Simulation summary

We ran DFT-r2SCAN on tetragonal CaTaVIr$_2$ (I$\bar{4}$m2, #119) and found that its average Bader charge of Ca is 1.41 e, its average Bader charge of Ta is 1.28 e, its average Bader charge of V is 1.11 e and its average Bader charge of Ir is -1.90 e. We ran DFT-r2SCAN on CoCuSb (P4/nmm) and found that its local magnetic moment on Co is 1.54 Bohr magnetons and its local magnetic moment on Sb is -0.04 Bohr magnetons. We ran DFT-r2SCAN on monoclinic Mg$_3$Mn$_4$S$_8$ (C2/m, #12) and found that its saturation magnetization is 0.34 T and its spin polarization at the Fermi level is 100 %. When monoclinic Ca$_3$UN$_4$ (P2/c, #13) is calculated with DFT-r2SCAN, the CBM effective mass is 4.20 m₀. When trigonal SrNiCuSi (P$\bar{3}$m1, #164) is calculated with DFT-r2SCAN, the number of electrons in occupied 3d states per Ni atom is 9.0, the occupied Ni 3d band center relative to the Fermi level is -1.89 eV, the number of electrons in occupied 3d states per Cu atom is 9.8, the occupied Cu 3d band center relative to the Fermi level is -3.71 eV, the number of electrons in occupied 3p states per Si atom is 3.7 and the occupied Si 3p band center relative to the Fermi level is -3.29 eV. We ran DFT-r2SCAN on hexagonal Mg$_3$Zr$_4$ (P6$_3$/m, #176) and found that its Im ε$_{inter}$ at ħω = 3 eV is 15 and its Im ε$_{inter}$ at ħω = 5 eV is 5.1. We ran DFT-r2SCAN on monoclinic K$_2$Er$_4$Cu$_4$S$_9$ (C2/m, #12) and found that its CBM effective mass is 0.68 m₀. When orthorhombic NbAsPCl$_{13}$ (Cmc2$_1$, #36) is calculated with r²SCAN+rVV10, the electron DOS mass m$_{de}$ is 17 m₀, the CB effective density of states at 300 K is 1.7e+21 cm^-3, the energy separation between the two lowest conduction bands is 0.00 eV, the m$_h$ is 6.2 m₀, the hole DOS effective mass is 6.8 m₀ and the effective density of states at the valence band edge at 300 K is 4.4e+20 cm^-3. We ran DFT-r2SCAN on hexagonal ScCuIn (P$\bar{6}$m2, #187) and found that its unscreened Drude ħω_p is 4.91 eV, its minimum Drude plasma frequency over polarization directions is 3.94 eV, its lowest-energy plasmon is 12.71 eV, its −ε$_1$/ε$_2$ at 633 nm is 0.44, its fraction of incident sunlight absorbed by an opaque specimen is 45 % and its light transmittance τ$_v$ of a 10 nm layer is 40 %. We ran r²SCAN+U on triclinic NiMn$_3$Am$_4$O$_{12}$ (P$\bar{1}$, #2) and found that its calculated E$_g$ (with SOC) is 0.00 eV. When Ru5AuAl6 (Immm) is calculated with DFT-r2SCAN, the worst-axis ρ$_{0λ}$ is 22.7 ×10⁻¹⁶ Ω m². When orthorhombic Cu$_2$SiSe$_3$ (Cmc2$_1$, #36) is calculated with DFT-r2SCAN, the modulus of rigidity is 31.7 GPa, the elastic modulus is 82.8 GPa, the Poisson's ratio ν is 0.31, the mass per unit volume is 5.24 g cm⁻³, the incompressibility K is 71.6 GPa and the universal anisotropy index (5G_V/G$_R$ + K$_V$/K$_R$ − 6) is 0.27. In experiments on Cu2SiSe3 (β, monoclinic, Cc), the density is 5.15 g/cm³. We ran r²SCAN+U on orthorhombic MgNiF$_4$ (Cmmm, #65) and found that its number of electrons in occupied 3d states per Ni atom is 8.1, its occupied Ni 3d band center relative to the valence band maximum is -1.52 eV, its number of electrons in occupied 2p states per F atom is 5.8 and its occupied F 2p band center relative to the valence band maximum is -3.06 eV. When CaZn2F6 (P-31m) is calculated with DFT-r2SCAN, the hole effective mass in the ab plane is 4.0 m₀ and the effective hole mass along the crystallographic c axis is 19 m₀. When orthorhombic Ca$_8$Mg$_2$Al (Imm2, #44) is calculated with DFT-r2SCAN, the average volume of calcium atoms by Bader partitioning is 21.1 Å^3, the average volume of magnesium atoms by Bader partitioning is 77.1 Å^3 and the average volume of aluminum atoms by Bader partitioning is 69.0 Å^3. When monoclinic La$_4$N$_2$SeS$_2$ (C2/m, #12) is calculated with r²SCAN+rVV10, the energy spacing of the two uppermost valence bands is 0.40 eV. We ran DFT-r2SCAN on trigonal Ba$_3$AlSb$_2$O$_9$ (P$\bar{3}$m1, #164) and found that its Im ε$_{inter}$ at ħω = 3 eV is 0.23 and its Im ε$_{inter}$ at ħω = 5 eV is 1.6. We ran DFT-r2SCAN on La3Pt2Cu2Ge4 (Immm) and found that its Cu–Ge nearest-neighbor distance is 2.40 Å, its Pt–Ge nearest-neighbor distance is 2.55 Å, its La–Cu nearest-neighbor distance is 3.21 Å and its La–Ge nearest-neighbor distance is 3.24 Å. We ran DFT-HSE06 on monoclinic BaCdB$_2$O$_5$ (C2, #5) and found that its calculated E$_{gap}$ is 4.54 eV. When rhombohedral AcAl$_3$(BO$_3$)$_4$ (R32, #155) is calculated with DFT-r2SCAN, the CBM effective mass is 1.40 m₀. We ran DFT-r2SCAN on hexagonal LaCo$_3$Ga$_2$ (P6/mmm, #191) and found that its reflectance at 450 nm is 49 %, its reflectance at 550 nm is 57 %, its reflectance at 633 nm is 56 % and its reflectance at 650 nm is 57 %. When C5H6N2O2S (P-1) is calculated with r²SCAN+rVV10, the bulk modulus is 15 GPa. We ran r²SCAN+U+rVV10 on hexagonal Cs$_3$Cr$_2$Cl$_9$ (P6$_3$/mmc, #194) and found that its elastic constant C$_{11}$ is 31.1 GPa, its elastic constant C$_{12}$ is 11.8 GPa, its elastic constant C$_{13}$ is 7.4 GPa, its elastic constant C$_{33}$ is 30.7 GPa and its elastic constant C$_{44}$ is 8.0 GPa. We ran r²SCAN shifted to the HSE06 gap on monoclinic Ca$_3$Al$_2$P$_4$ (C2/c, #15) and found that its calculated onset–gap separation (E$_{onset}$ − E$_{gap}$) is 0.71 eV, its lowest photon energy with direct absorption coefficient α$_{dir}$ ≥ 10 μm⁻¹ is 2.92 eV, its optical absorption coefficient for vertical transitions at a wavelength of 589 nm is 0.019 per μm and its ideal PCE at 0.5 μm absorber thickness (direct transitions only) is 8.6 %. When Tl2Ca2USe6 (C2/m) is calculated with r²SCAN+rVV10, the calculated min. direct gap (incl. SOC) is 0.76 eV. We ran DFT-r2SCAN on cubic CsBC$_3$ClF$_9$ (P2$_1$3, #198) and found that its average Bader charge of Cs is 0.95 e, its average Bader charge of B is 2.02 e, its average Bader charge of C is 1.29 e, its average Bader charge of Cl is -0.70 e and its average Bader charge of F is -0.68 e. We ran r²SCAN+rVV10 on monoclinic CaPb$_2$O$_2$Br$_2$ (C2/m, #12) and found that its calculated derivative of the smallest direct gap with respect to ln V is 1.77 eV and its incompressibility K is 26.1 GPa. When CaRhBi2 (P4/nmm) is calculated with r²SCAN+rVV10, the PDOS(E$_F$) of calcium 3d orbitals per eV per atom of Ca is 0.30, the PDOS(E$_F$) of rhodium 4d orbitals per eV per atom of Rh is 0.66, the PDOS(E$_F$) of bismuth 6s orbitals per eV per atom of Bi is 0.025 and the PDOS(E$_F$) of bismuth 6p orbitals per eV per atom of Bi is 0.46. When CsLiCu2Cl4 (I222) is calculated with r²SCAN+rVV10, the electric field gradient (EFG) V$_{zz}$ at chlorine nuclei is 9.52 ×10²¹ V/m², the Cl quadrupolar asymmetry parameter η$_Q$ is 0.24, the abs(C$_Q$) for Cl is 18.8 MHz and the highest nuclear quadrupole resonance frequency of chlorine is 9.50 MHz. When cubic Ba$_2$MgReO$_6$ (Fm$\bar{3}$m, #225) is calculated with DFT-HSE06, the calculated smallest valence-to-conduction band separation at the same k-point is 1.28 eV. We ran r²SCAN+U on rhombohedral SrBiMnFeO$_6$ (R3, #146) and found that its elastic constant C$_{11}$ is 281 GPa, its elastic constant C$_{12}$ is 124 GPa, its elastic constant C$_{13}$ is 84.1 GPa, its elastic constant C$_{33}$ is 255 GPa, its elastic constant C$_{44}$ is 85.4 GPa and its elastic constant C$_{14}$ is 12.1 GPa. When orthorhombic Dy$_5$Pd$_2$In$_4$ (Pbam, #55) is calculated with DFT-r2SCAN, the PDOS(E$_F$) of dysprosium 5d orbitals per eV per atom of Dy is 0.82, the PDOS(E$_F$) of palladium 4d orbitals per eV per atom of Pd is 0.12, the PDOS(E$_F$) of indium 5s orbitals per eV per atom of In is 0.030 and the PDOS(E$_F$) of indium 5p orbitals per eV per atom of In is 0.37.